Computed values

RPBE + defect scattering theory run on rhombohedral CaSi2 (calcium disilicide) (space group R-3m, No. 166), off-center N on the Si site, Si (6c), 1NN: Si, 2.38 Å (remark: not checked against measurements) finished: Tr(Δρ0)/(3c) (c → 0) = 110 μΩ cm per at.%
RPBE + defect scattering theory run on orthorhombic ZrAl (space group Cmcm, No. 63), Zr monovacancy (remark: not checked against measurements) finished: Tr(Δρ0)/(3c) (c → 0) = 42.8 μΩ cm per at.%
r²SCAN + defect scattering theory run on cubic NiAl (nickel monoaluminide) (space group Pm-3m, No. 221), In on the Al site (remark: not checked against measurements) finished: dρ_0/dc (c → 0) = 0.404 μΩ cm per at.%
PBEsol + defect scattering theory run on hexagonal Ru (elemental ruthenium) (space group P6_3/mmc, No. 194), substitutional Mg dopant finished: Tr(Δρ0)/(3c) (c → 0) = 6.72 μΩ cm per at.%
RPBE + defect scattering theory run on RuAl (space group Pm-3m), Ru vacancy (remark: not checked against measurements) finished: dρ_0/dc (c → 0) = 6.05 μΩ cm per at.%
r²SCAN + defect scattering theory run on cubic Ta (elemental tantalum) (space group Im-3m, No. 229), substitutional Sc dopant finished: dρ_0/dc (c → 0) = 2.42 μΩ cm per at.%
PBEsol + defect scattering theory run on tetragonal CuAl2 (copper dialuminide) (space group I4/mcm, No. 140), interstitial H atom (remark: not checked against measurements) finished: Tr(Δρ0)/(3c) (c → 0) = 2.01 μΩ cm per at.%
r²SCAN + defect scattering theory run on cubic Cu (copper) (space group Fm-3m, No. 225), substitutional Fe dopant finished: dρ_0/dc (c → 0) = 6.09 μΩ cm per at.%